DFT results

Calculations on orthorhombic ordered Ta0.75Nb0.25C [Cmmm] (ε_[001] = -3%, uniaxial) with DFT-PBE yield a longest distance from Nb to its first shell of neighbours of 2.256 Å and a mean transverse strain of 0.728 %.
With DFT-PBEsol, we obtain for orthorhombic V2Nb3N5 [Amm2] (+1% isotropic strain within the (100) plane) a longest distance from Nb to its first shell of neighbours of 2.196 Å and a strain normal to the (100) plane of -0.319 %.
With DFT-PBE, we obtain for orthorhombic chromium niobate [Cmmm] (ε_[010] = +1.5%, uniaxial) a longest distance from Nb to its first shell of neighbours of 2.015 Å and a mean transverse strain of -0.209 %.
With DFT-PBEsol, we obtain for monoclinic ordered LiTa0.5Nb0.5O3 [C2/m] (ε_[100] = -2.4%, uniaxial) a longest distance from Nb to its first shell of neighbours of 2.041 Å and a mean transverse strain of 0.510 %.
With DFT-PBEsol, we obtain for monoclinic VNbO5 [Cm] (+1.6% isotropic strain within the (001) plane) (remark: doubtful) a longest distance from Nb to its first shell of neighbours of 2.145 Å.
Calculations on orthorhombic Nb2TaK3O9 [Cmmm] (+0.8% isotropic strain within the (001) plane) with DFT-PBEsol yield a longest distance from Nb to its first shell of neighbours of 2.010 Å and a strain normal to the (001) plane of -0.272 %.
With DFT-PBEsol, we obtain for Nb2O5 [Cmmm] (-1% uniaxial strain along [001]) a longest distance from Nb to its first shell of neighbours of 2.222 Å and a mean transverse strain of 0.080 %.
Calculations on monoclinic Ti3NbO8 [C2/m] (-1.2% isotropic strain within the (001) plane) with DFT-PBEsol yield a longest distance from Nb to its first shell of neighbours of 2.001 Å and a strain normal to the (001) plane of 1.535 %.
With DFT-PBEsol, we obtain for ZrNbTi2Si4 [Pmm2] a longest distance from Nb to its first shell of neighbours of 2.905 Å.
Calculations on HfTaNb2C4 [Cmmm] with DFT (r2SCAN) yield a longest distance from Nb to its first shell of neighbours of 2.258 Å.
With DFT-PBE, we obtain for orthorhombic InV2Nb [Ama2] (-0.75% isotropic strain within the (001) plane) a longest distance from Nb to its first shell of neighbours of 3.105 Å and a strain normal to the (001) plane of 0.896 %.
With DFT-PBE, we obtain for ZrNbMn [Imma] (-1.6% uniaxial strain along [001]) a longest distance from Nb to its first shell of neighbours of 3.108 Å and a mean transverse strain of 0.632 %.
With DFT (r2SCAN), we obtain for monoclinic ordered NbAs0.75P0.25 [C2] (+0.8% isotropic strain within the (010) plane) a longest distance from Nb to its first shell of neighbours of 2.645 Å and a strain normal to the (010) plane of -0.711 %.
Calculations on monoclinic Mo3NbC2N2 [Pm] (-1.6% isotropic strain within the (010) plane) with DFT (r2SCAN) yield a longest distance from Nb to its first shell of neighbours of 2.218 Å and a strain normal to the (010) plane of 1.134 %.
Calculations on NbWO4 [Cmmm] with DFT-PBE yield a longest distance from Nb to its first shell of neighbours of 2.090 Å.
Calculations on HfTa2NbO8 [Imm2] (+1.6% biaxial strain in the (100) plane) with DFT (r2SCAN) yield a longest distance from Nb to its first shell of neighbours of 2.230 Å and a strain normal to the (100) plane of -0.907 %.
With DFT-PBE, we obtain for TaNbN2 [Imm2] (+3% uniaxial strain along [001]) a longest distance from Nb to its first shell of neighbours of 2.267 Å and a mean transverse strain of -0.579 %.
Calculations on monoclinic NbAsI [Cm] (ε_[100] = -3%, uniaxial) with DFT-PBE yield a longest distance from Nb to its first shell of neighbours of 3.158 Å and a mean transverse strain of 2.615 %.
With DFT-PBEsol, we obtain for orthorhombic NbHfN2 [Imma] (at 5 GPa) a longest distance from Nb to its first shell of neighbours of 2.225 Å and a change in volume of -1.539 %.
With DFT-PBE, we obtain for orthorhombic ordered NbAs0.5P0.5 [Imm2] (-1% isotropic strain within the (001) plane) a longest distance from Nb to its first shell of neighbours of 2.627 Å and a strain normal to the (001) plane of 1.001 %.
With DFT-PBE, we obtain for ScNbO4 [Cmmm] (-2.4% biaxial strain in the (010) plane) a longest distance from Nb to its first shell of neighbours of 2.010 Å and a strain normal to the (010) plane of 1.142 %.